Calculated properties

* amorphous InGaZnO4 of low density (5.53 g/cm³), Ga atom (bonded to 4 O at 1.82 to 1.87 Å) (the 3rd highest in coupling of 3 such), defect-free, quenched sample 1: r2SCAN (remark: such values missed their lab check; a learned potential made the glass) C_Q (e²qQ/h) of ⁷¹Ga 12.7 MHz, EFG tensor asymmetry 0.43
* Ga2O3 in the amorphous phase, Ga atom (bonded to 4 O at 1.83 to 1.87 Å), defect-free, quenched sample 3: HSE06 on r²SCAN geometries (remark: such values missed their lab check; a learned potential made the glass; the sign means little, as η is near 1) C_Q (e²qQ/h) of ⁷¹Ga -12.8 MHz
* amorphous In-Ga-O with In:Ga = 1:1, Ga atom (bonded to 4 O at 1.83 to 1.90 Å) (the higher in coupling of 2 such), defect-free, quenched sample 3: r2SCAN (remark: such values missed their lab check; a learned potential made the glass) C_Q (e²qQ/h) of ⁷¹Ga 17.3 MHz, EFG tensor asymmetry 0.60
* amorphous InGaZnO_x (In/Ga/Zn molar ratio 4/2/3), Ga atom (bonded to 5 O; 3.87 Å from the defect) at an O vacancy holding two H (charge 0; as two H on metals; the missing O was bonded to 3 In and 1 Zn; nearest metals Zn at 2.1 Å, In at 2.2 Å, In at 2.3 Å, In at 2.5 Å and Zn at 3.1 Å): HSE06 on r²SCAN geometries (remark: such values missed their lab check; a learned potential made the glass) C_Q (e²qQ/h) of ⁷¹Ga 8.9 MHz
* amorphous In-Ga-Zn oxide (In:Ga:Zn = 2:1:1), Ga atom (bonded to 5 O at 1.84 to 2.20 Å), defect-free, quenched sample 6: r²SCAN with semicore states (remark: such values missed their lab check; a learned potential made the glass) C_Q (e²qQ/h) of ⁷¹Ga -9.0 MHz
* amorphous In-Ga-Zn oxide (In:Ga:Zn = 3:1:2), Ga atom (bonded to 4 O; 3.59 Å from the defect) at interstitial H (charge +1; as a hydroxyl; nearest metals In at 2.6 Å, In at 2.7 Å, Ga at 2.9 Å, In at 3.0 Å and Ga at 3.1 Å): HSE06 on r²SCAN geometries (remark: such values missed their lab check; a learned potential made the glass) C_Q (e²qQ/h) of ⁷¹Ga 11.0 MHz
* amorphous In-Ga-Zn oxide (In:Ga:Zn = 1:1:2), Ga atom (bonded to 4 O; 3.29 Å from the defect) at an O vacancy holding one H (charge -1; as H on metal; the missing O was bonded to 1 Ga and 2 Zn; nearest metals Zn at 1.6 Å, Zn at 1.9 Å, Ga at 2.0 Å, Zn at 2.9 Å and Ga at 3.3 Å): HSE06 on r²SCAN geometries (remark: such values missed their lab check; a learned potential made the glass; it may ionize in a larger cell; metals trap two of the electrons, and in HSE06 such forms are almost never as stable as charge +1) C_Q (e²qQ/h) of ⁷¹Ga 13.4 MHz
* amorphous In-Ga-Zn oxide (In:Ga:Zn = 1:3:6), Ga atom (bonded to 4 O at 1.80 to 1.92 Å), defect-free, quenched sample 3: r2SCAN (remark: such values missed their lab check; a learned potential made the glass) C_Q (e²qQ/h) of ⁷¹Ga -18.9 MHz, EFG tensor asymmetry 0.49
* amorphous Ga-Zn-O with Ga:Zn = 2:1, Ga atom (bonded to 4 O; 3.58 Å from the defect) at interstitial H (charge -1; as H on metal; nearest metals Ga at 1.7 Å, Ga at 1.8 Å, Ga at 3.2 Å, Ga at 3.3 Å and Ga at 3.6 Å): r2SCAN (remark: such values missed their lab check; a learned potential made the glass; usually not the lowest form at this charge; includes a lasting rearrangement of the glass; the sign means little, as η is near 1) C_Q (e²qQ/h) of ⁷¹Ga 11.8 MHz, EFG tensor asymmetry 0.92
* amorphous InGaZnO_x (In/Ga/Zn molar ratio 3/2/1), Ga atom (bonded to 4 O at 1.81 to 1.91 Å), defect-free, quenched sample 1: LAK on r²SCAN geometries (remark: such values missed their lab check; a learned potential made the glass) C_Q (e²qQ/h) of ⁷¹Ga 18.0 MHz
* amorphous InGaZnO_x (In/Ga/Zn molar ratio 1/3/2), Ga atom (bonded to 4 O at 1.81 to 1.90 Å) (the lower in coupling of 2 such), defect-free, quenched sample 2: HSE06 on r²SCAN geometries (remark: such values missed their lab check; a learned potential made the glass) C_Q (e²qQ/h) of ⁷¹Ga -11.5 MHz
* amorphous In-Ga oxide (In:Ga = 2:1), Ga atom (bonded to 4 O; 1.77 Å from the defect) at an O vacancy (charge +2; the missing O was bonded to 2 In and 1 Ga; nearest metals Ga at 1.8 Å, In at 2.5 Å, In at 2.6 Å, In at 2.9 Å and In at 3.4 Å): HSE06 on r²SCAN geometries (remark: such values missed their lab check; a learned potential made the glass; includes a lasting rearrangement of the glass) C_Q (e²qQ/h) of ⁷¹Ga 23.4 MHz
* amorphous In-Ga oxide (In:Ga = 1:5), Ga atom (bonded to 4 O; 2.97 Å from the defect) at an O vacancy (charge 0; the missing O was bonded to 1 In and 3 Ga; nearest metals Ga at 1.3 Å, In at 2.2 Å, Ga at 2.4 Å, Ga at 3.0 Å and In at 3.5 Å): HSE06 on r²SCAN geometries (remark: such values missed their lab check; a learned potential made the glass) C_Q (e²qQ/h) of ⁷¹Ga 13.7 MHz
* amorphous InGaZnO_x (In/Ga/Zn molar ratio 2/1/2), Ga atom (bonded to 4 O at 1.83 to 1.87 Å), defect-free, quenched sample 3: r²SCAN with semicore states (remark: such values missed their lab check; a learned potential made the glass; the sign means little, as η is near 1) C_Q (e²qQ/h) of ⁷¹Ga -10.1 MHz
* amorphous In-Ga-O with In:Ga = 1:2, Ga atom (bonded to 5 O at 1.81 to 2.07 Å), defect-free, quenched sample 1: LAK on r²SCAN geometries (remark: such values missed their lab check; a learned potential made the glass) C_Q (e²qQ/h) of ⁷¹Ga -11.9 MHz
* amorphous In-Ga-Zn oxide (In:Ga:Zn = 2:2:1), Ga atom (bonded to 5 O; 3.82 Å from the defect) at interstitial H (charge -1; as a hydroxyl; nearest metals Zn at 2.3 Å, Ga at 2.4 Å, Ga at 2.4 Å, In at 2.8 Å and In at 2.9 Å): LAK on r²SCAN geometries (remark: such values missed their lab check; a learned potential made the glass; it may ionize in a larger cell; metals trap two of the electrons, and in HSE06 such forms are almost never as stable as charge +1; the sign means little, as η is near 1) C_Q (e²qQ/h) of ⁷¹Ga -6.7 MHz
* amorphous Ga-Zn-O with Ga:Zn = 1:2, Ga atom (bonded to 4 O at 1.80 to 1.90 Å), defect-free, quenched sample 2: HSE06 on r²SCAN geometries (remark: such values missed their lab check; a learned potential made the glass; the sign means little, as η is near 1) C_Q (e²qQ/h) of ⁷¹Ga 14.9 MHz
* amorphous Ga-Zn-O with Ga:Zn = 5:1, Ga atom (bonded to 5 O; 2.59 Å from the defect) at interstitial H (charge +1; as a hydroxyl; nearest metals Zn at 2.4 Å, Ga at 2.6 Å, Ga at 2.6 Å, Zn at 2.8 Å and Zn at 2.8 Å): r2SCAN (remark: such values missed their lab check; a learned potential made the glass) C_Q (e²qQ/h) of ⁷¹Ga -16.3 MHz, EFG tensor asymmetry 0.34
* amorphous InGaZnO_x (In/Ga/Zn molar ratio 5/1/3), Ga atom (bonded to 4 O at 1.81 to 1.85 Å), defect-free, quenched sample 1: r2SCAN (remark: such values missed their lab check; a learned potential made the glass) C_Q (e²qQ/h) of ⁷¹Ga -12.9 MHz, EFG tensor asymmetry 0.26
* amorphous InGaZnO_x (In/Ga/Zn molar ratio 1/1/4), Ga atom (bonded to 4 O; 3.94 Å from the defect) at an O vacancy (charge +2; the missing O was bonded to 1 In, 1 Ga and 1 Zn; nearest metals In at 2.2 Å, Zn at 2.3 Å, Ga at 2.8 Å, Zn at 3.1 Å and Zn at 3.4 Å): r2SCAN (remark: such values missed their lab check; a learned potential made the glass) C_Q (e²qQ/h) of ⁷¹Ga -18.2 MHz, EFG tensor asymmetry 0.20
* amorphous InGaZnO_x (In/Ga/Zn molar ratio 1/4/1), Ga atom (bonded to 5 O; 3.35 Å from the defect) at an O vacancy (charge +2; the missing O was bonded to 1 In and 2 Ga; nearest metals Ga at 1.7 Å, Ga at 2.1 Å, In at 2.8 Å, Zn at 3.0 Å and Ga at 3.4 Å): r2SCAN (remark: such values missed their lab check; a learned potential made the glass) C_Q (e²qQ/h) of ⁷¹Ga -9.3 MHz, EFG tensor asymmetry 0.48